r2SCAN predicts that Ti impurity at the fcc-Cu Σ13(320)[001] STGB (Γ = 1/0.69 atoms/nm²) (remark: this method missed its lab check) has an impurity segregation energy from substitutional solution in bulk copper, energetically most favourable site (negative if bound) of -0.57 eV.